Calculated properties

When the aqueous conversion of [Ce(C4H2O4)(H2O)8]⁺ (capped square antiprismatic, doublet, ligand bound by 1 carboxyl O) to [Ce(C4H2O4)(H2O)6]⁺ (square antiprismatic, doublet, ligand bound by 2 carboxyl O) (balanced by liquid water; ligand, in any protonation state: maleate) is calculated with r²SCAN-D4/SMD//B3LYP-D4 with no outer waters (remark: not checked against measurements; Ce's f orbital was held fixed, which can move it by several kJ/mol), the ΔG° at 25 °C is -10.8 kJ/mol.

When Ru on the Si site at the (101) twin boundary in C54 TiSi2 (one solute per 0.80 nm² of boundary, lattice parameters ordered a < b < c) is calculated with r2SCAN (remark: not checked against measurements), the E_seg,min (from a substitutional site in bulk TiSi2, negative if bound) is -1.10 eV.

We ran rev-vdW-DF2 on the reaction Ir(hfac)(CO)2* → Ir(CO)2* + hfac* on Ir(211) precovered with 2.2 Si per nm² (1.82 nm² cell, hfac: hexafluoroacetylacetonate) (remark: the barrier may be too high, as the path starts above the reactants' lowest state; the saddle has no imaginary mode on a rigid slab) and found that its length of the breaking Ir-O bond in the transition state is 2.48 Å, its net charge on the adsorbate at the saddle point (Bader partitioning) is -2.27 e and its ΔE_ZPE‡ for the forward reaction is -0.05 eV.

We ran HSE06 on r²SCAN geometries on a Zn atom (neighbours O at 1.94, 1.97, 1.97 and 2.34 Å; nearest metal Ga at 2.98 Å; 3.84 Å from the defect) at an O vacancy (charge +1; the missing O was bonded to 2 Ga and 1 Zn; nearest metals Ga at 1.7 Å, Zn at 2.3 Å, Ga at 3.1 Å, Ga at 3.3 Å and Ga at 3.4 Å) in a-Ga-Zn-O (cation ratio Ga:Zn = 2:1) (remark: a learned potential made the glass; it may ionize in a larger cell; this form is never the stable one in HSE06) and found that its l = 0 component of the spin population in the atom's PAW augmentation sphere is 0.005 electrons, its p-projected spin density integrated over the atomic PAW sphere is 0.002 electrons and its d contribution to the atomic spin moment inside the PAW sphere is 0.001 electrons.

We ran r²SCAN+rVV10 on a Cl atom (in ClSi; bonded to Si) of reacted Si2Cl6 (split into Cl3Si (on Pd), 2 × Cl (on Pd) and ClSi (on Pd)) on clean Pd(111) (θ = 0.95 nm⁻²) (remark: other products may be lower) and found that its d_Cl-Si is 2.02 Å and its vertical position with respect to the top non-H surface atom prior to adsorption is 3.6 Å.

We ran ωB97M-V//ωB97X-D3(BJ) on the gas-phase abstraction Mo((CH3)3CN)2(N(CH3)2)2 + H → Mo((CH3)3CN)2(CH3NCH2)(N(CH3)2) + H2 and found that its transmission coefficient κ (Eckart tunneling, highest TS, 100 °C) is 2, its transmission coefficient κ (Eckart tunneling, highest TS, 200 °C) is 1.6, its transmission coefficient κ (Eckart tunneling, highest TS, 300 °C) is 1.4 and its transmission coefficient κ (Eckart tunneling, highest TS, 400 °C) is 1.3.

We ran r2SCAN on Cl at a vacancy of Al near Al on Cu's site in CuAl intermetallic (space group C2/m, no. 12) (replacing one 2a Cu atom, cell with β = 125°) and found that its Δr(Cl, nearest ideal Al site) is 0.96 Å.

When the Si–W complex (Si_Hf–W_Hf) in monoclinic hafnium(IV) oxide (space group P2_1/c, no. 14) (net magnetization 2 μB (q = 0), 1 μB (q = -1), metastable geometry for q = 0) is calculated with r2SCAN (remark: may be a broken-symmetry spin state), the configuration coordinate displacement ΔQ for the 0/-1 transition is 1.36 amu^½ Å and the peak atomic displacement for the 0/-1 charge-state pair is 0.10 Å.

When F on O's site next to F on O's site in HfSiO4 (space group I41/amd) (charge +1, spin 1/2, about C2 symmetry, nucleus: O with 1 Si at 1.63 Å and 2 Hf at 2.19 to 2.24 Å, 1.63 Å from the atom with the most spin, mean of 2 alike) is calculated with HSE06 (remark: this charge is never the stable one; the sign means little, as η is near 1), the ¹⁷O quadrupolar coupling constant CQ is -3.36 MHz and the EFG asymmetry (Vxx − Vyy)/Vzz is 0.98.

When a parallel bilayer of CaI2 with its upper layer shifted 1/6 of the cell's long diagonal from AbC CaB stacking (site labels read bottom to top with capitals for anions, AbC AbC stacking at 1/3) is calculated with r²SCAN+rVV10 (remark: not checked against measurements), the ΔE_stack vs. AbC AbC is 47.22 meV per unit cell and the perpendicular distance between facing atomic planes of neighbouring layers is 3.941 Å.

When MoSe2 (2H polytype, P63/mmc) containing 6.7×10²⁰ Br atoms per cm³ on 2.08% of its Se lattice sites (bulk layered host at its undoped r2SCAN+rVV10 lattice constants, regularly spaced neutral dopants, without spin-orbit effects) is calculated with r²SCAN on r²SCAN+rVV10 geometries (remark: the same calculation in HSE06 missed its lab check), the c-axis electron conductivity mass of the pristine host under equivalent rigid-band n-type doping is 0.611 mₑ and the in-plane (⊥ c) electron optical mass for the rigid-band host at equal carrier concentration is 0.715 mₑ.

We ran HSE06 on the S–Sb complex (S_Si–Sb_Si) in Si (elemental silicon) (energetically preferred configuration in each charge state) and found that its (+1/0) charge transition level above the VBM at -1.5% hydrostatic volume change is 1.052 eV, its (+1/0) charge transition level above the VBM at +1.5% hydrostatic volume change is 1.072 eV, its ε(+1/0) − E_VBM at -2% (001) biaxial strain, lowest-energy orientation is 0.878 eV, its (+1/0) charge transition level above the VBM at -1% strain under uniaxial stress along [110], most favorable defect orientation is 0.981 eV and its (+1/0) charge transition level above the VBM at +1% strain under uniaxial stress along [110], most favorable defect orientation is 1.038 eV.

We ran r²SCAN ΔSCF on r²SCAN+rVV10 geometries on an O atom (bonded to C, and to Zr of the surface; O-C 1.16 Å, O-surface Zr 2.49 Å; one of 2 alike) of intact adsorbed dicobalt hexacarbonyl tert-butylacetylene on bare monoclinic ZrO2(-111) (coverage 0.75 per nm²) (remark: not checked against measurements; at best metastable, as a reacted form is lower; less sure, as electrons probably drifted into a level that the hole pulls down) and found that its core-level O 1s binding-energy shift (relative to O bonded to C in gaseous CCTBA) is -1.22 eV and its final-state (screening) part of the O 1s shift (relative to O bonded to C in gaseous CCTBA) is -1.19 eV.

When a single-atom Cl adsorbate on the S face of unsupported Janus 2H MoSSe monolayer is calculated with r²SCAN+rVV10 (remark: such values missed their lab check), the charge-state transition level (+/0) referenced to the VBM is 0.43 eV, the charge-state transition level (+/0) under the CBM is 1.24 eV, the (+1/0) transition level referenced to vacuum is -5.45 eV, the charge-state transition level (0/-) referenced to the VBM is 1.24 eV, the charge-state transition level (0/-) under the CBM is 0.42 eV and the (0/-1) transition level referenced to vacuum is -4.64 eV.

When an O atom (bonded to 2 In and 1 Ga; 3.89 Å from the defect) at an O vacancy holding one H (charge -1; as H on metal; the missing O was bonded to 1 In, 2 Ga and 1 Zn; nearest metals Zn at 2.1 Å, In at 2.2 Å, Ga at 2.2 Å, Ga at 2.8 Å and Zn at 3.1 Å) in amorphous In-Ga-Zn oxide (In:Ga:Zn = 1:4:1) is calculated with LAK on r²SCAN geometries (remark: such values missed their lab check; a learned potential made the glass; it may ionize in a larger cell; metals trap two of the electrons, and in HSE06 such forms are almost never as stable as charge +1), the ¹⁷O quadrupole coupling constant (C_Q) is 4.58 MHz.

We ran r2SCAN on F at an interstitial site (F_i) in Nb2N (niobium subnitride) (space group P-31m, no. 162) (a further low-energy site, F surrounded by 6 Nb and 2 N, offset 2.17 Å from the closest undisplaced Nb position) and found that its net Bader charge of fluorine is -0.89 e and its volume of the F atom's Bader basin is 8.2 Å^3.

When the aqueous cleavage of the Ti-N bond of Ti(OOH)(OH)2-NHTi(OH)3 (a cluster model of titanium nitride in peroxide) by HF2⁻ (explicit solvation by 3 extra H2O, etchant conc. 1 M, alternate mechanism to the lowest found, via initial addition of the new ligand to the metal) is calculated with ωB97M-V/SMD//B3LYP-D4 (remark: this method missed its lab check; the metal has fewer neighbors than in many solids, so may react far more easily than its film; the metal may hold too few waters; ωB97M-V's barriers on metals are below measured ones; forms with a further bridge, which can be much lower, were left out), the Gibbs free energy barrier at 25 °C (largest rise from the reactants or any preceding minimum) is 30.4 kJ/mol.

We ran r2SCAN on Co replacing Zr (Co_Zr) in Pb2ZrTiO6 (lead zirconate titanate 50/50) (space group R3m, no. 160) (remark: this charge state isn't settled) and found that its dNN(Co–O) at q = -1 is 1.89 Å, its Δr(Co) from the lattice site, q = -1 is 0.24 Å, its dNN(Co–O) at q = -2 is 2.01 Å, its Δr(Co) from the lattice site, q = -2 is 0.12 Å, its dNN(Co–O) at q = -3 is 2.08 Å and its Δr(Co) from the lattice site, q = -3 is 0.19 Å.

We ran optB88-vdW//rev-vdW-DF2 on the reaction Si3H8* → SiH3SiH2SiH2* + H* on Ni-terminated δ-Ni2Si(100) (axes b < a < c) precovered with 2.9 PF3 per nm² (1.05 nm² cell) (remark: not checked against measurements; the layer rearranges into a higher form than its reference, and a lower one may exist; an adsorbate has partly split; it may split as it lands) and found that its reaction energy with each species adsorbed separately is -0.16 eV.

We ran r2SCAN on cubic BN (F-43m) doped with Se on 6.25% of the N sites (5.3×10²¹ cm⁻³) (ordered neutral dopants, r2SCAN lattice parameters of the pristine host, site symmetry -43m) (remark: not checked against measurements) and found that its mean radius R1 of the first coordination shell of Se is 1.851 Å, its Se displacement from the substitutional site is 0.00 Å and its average first-nearest-neighbor (1NN) distance at the host site prior to substitution is 1.563 Å.

We ran r²SCAN+rVV10 on the band of the Zr-N stretch of N bonded to two C and Zr (mixed with the rock of CH3 bonded to N; one mode per cell) at the reacting site after the step Hf-O-H* + Zr(NMe2)4 → Hf-O-Zr(NMe2)3* + HNMe2 (earlier: HfCl4 binds at O-H and loses Cl as HCl, then H2O replaces the grafted group's Cl with OH, releasing HCl (three times)) on low-cristobalite SiO2(101) (single-silanol coverage: 4.9 nm⁻²) (1.6 nm² surface cell) (remark: not checked against measurements; the product may have lower forms) and found that its out-of-plane IR intensity per cell is 11 km/mol.

We ran ωB97X-D3(BJ) on the gas-phase reaction Hf(N(CH3)2)3Cp + Si(NH2)4 → Hf(N(CH3)2)3(NH2) + Si(NH2)3(cyclo[CHCHCHCHCH]) (second reactant: a molecular model of an amino group; surface modeled: silicon nitride) (remark: another of the model's groups binds in the highest saddle, which may lie too low) and found that its entropy of activation at 298 K and 1 bar (singlet pathway, from separated reactants) is -226.1 J/(mol K) and its change in zero-point energy on going from the free reactants to the singlet transition state is 12.1 kJ/mol.

We ran HSE06 on near-interfacial oxygen vacancy in the Al2O3/Ge(001) system (d = 6.0 Å into a-Al2O3 from interface #1, Ge(001) (upper face)/Al2O3, site CN = 3 (to Al)) (remark: one site in one model) and found that its M_tot (spin) for charge state +1 is 1 μ_B, its d_min(Al–Al) across the vacancy, q = +1 is 3.35 Å and its largest Hirshfeld-projected spin on any one atom, an Al atom, charge state +1 is 0.34 μ_B.

We ran ωB97M-V/C-PCM//B3LYP-D4 on the aqueous cleavage of the Si-O bond of SiF3-OAl(OH)3⁻ (a cluster model of a silicate of Al) by water (helped by H3PO4) (3 further explicit waters, etchant at 1 mol/L, an alternative to the lowest path found, associative path) (remark: this method missed its lab check; the metal has fewer neighbors than in many solids, so may react far more easily than its film; the metal may hold too few waters; forms with a further bridge, which can be much lower, were left out) and found that its Gibbs free energy barrier at 25 °C (largest rise from the reactants or any preceding minimum) is 58.5 kJ/mol.

We ran r2SCAN on K substituting for Ru in amorphous Ru50Ti50 (avg. over sites) (remark: not checked against measurements; a learned potential made the glass) and found that its substitution energy relative to bulk K and bulk Ru is 4.98 eV.

We ran r2SCAN on the (211) facet of Nb (columbium) (space group Im-3m, no. 229) (surface relaxed with 1×1 periodicity, 16.2 Å slab terminated at a 1.35 Å interplanar gap, Nb lying 2.48 Å inward of the highest surface atom) (remark: r2SCAN probably overstates the clean faces' magnetism) and found that its outward relaxation relative to the bulk-terminated position is 0.00 Å, its magnitude of the lateral shift from the unrelaxed bulk position is 0.08 Å, its Bader charge is 0.13 e and its nearest-neighbour Nb-Nb distance is 2.613 Å.

When an In atom (bonded to 6 O; 3.46 Å from the defect) at an O vacancy with one H 4.0 Å away (charge -1; as H on metal; the missing O was bonded to 2 In and 2 Zn; the metals nearest to the vacant site are Ga at 1.6 Å, In at 1.6 Å, Zn at 2.1 Å, Ga at 3.2 Å and Zn at 3.4 Å) in amorphous 3:1:1 indium-gallium-zinc oxide is calculated with r2SCAN (remark: such values missed their lab check, which had only other elements; a learned potential made the glass; it may ionize in a larger cell; metals trap two of the electrons, and in HSE06 such forms are almost never as stable as charge +1), the ¹¹⁵In quadrupolar coupling constant C_Q is -238 MHz and the electric-field-gradient (EFG) asymmetry η is 0.39.

When an O atom (bonded to 4 Zn; 3.23 Å from the defect) at an O vacancy (charge +2; the missing O was bonded to 4 Zn; nearest metals Zn at 2.0 Å, Zn at 2.1 Å, Zn at 2.3 Å, Zn at 2.5 Å and Zn at 3.5 Å) in amorphous In-Zn oxide (In:Zn = 1:2) is calculated with LAK on r²SCAN geometries (remark: such values missed their lab check; a learned potential made the glass; includes a lasting rearrangement of the glass), the ¹⁷O quadrupole coupling constant (C_Q) is -1.62 MHz.

When a vacancy of P in zinc-blende GaP (space group F-43m) (net spin 1 μB at charge -2 and 0 μB at charge -3) is calculated with HSE06 (remark: one charge is never the lowest (negative U); the same atoms are lower as another defect), the charge-state transition level (2-/3-) referenced to the VBM is 2.04 eV and the charge-state transition level (2-/3-) under the CBM is 0.22 eV.

We ran optB88-vdW//rev-vdW-DF2 on the reaction CH3* → CH2* + H* on Co/Si-terminated CoSi(100) precovered with 6.8 CH3 per nm² (1.17 nm² cell) (remark: the same calculation in rev-vdW-DF2 missed its lab check on clean surfaces' barriers; the layer rearranges into a higher form than its reference, and a lower one may exist) and found that its activation barrier relative to the adsorbed reactant is 0.46 eV and its reverse barrier height, Eb,rev, from products at infinite separation on the surface is 0.09 eV.

We ran HISS on Cl on O's site in amorphous Ga2O3 (at an O site originally bonded to Ga at 1.79 Å, Ga at 1.86 Å, Ga at 1.98 Å) (remark: a learned potential made the glass; not checked against measurements; one site in one model; one of its charges may have a lower form; the ion has left its site, so it's more like an interstitial near a neutral vacancy; includes a lasting rearrangement of the glass) and found that its charge-state transition level (+/-) under the CBM is 0.53 eV.

When N at an interstitial site (N_i) in GaAs (gallium monoarsenide) (energetically preferred configuration in each charge state) is calculated with HSE06 (remark: the spin is unsure), the formation energy change ΔE_form at the VBM for defect charge +1 and a -1.5% hydrostatic change in cell volume is 84 meV, the formation energy change ΔE_form at the VBM for defect charge +1 and a +1.5% hydrostatic change in cell volume is -82 meV, the ΔEf at -2% biaxial strain in the (001) plane, lowest-energy defect orientation, q = +1, EF = E_VBM is -110 meV, the E_form(ε = -1%) − E_form(ε = 0), uniaxial σ ∥ [110], q = +1, EF = EV, lowest-energy orientation is -51 meV and the E_form(ε = +1%) − E_form(ε = 0), uniaxial σ ∥ [110], q = +1, EF = EV, lowest-energy orientation is -37 meV.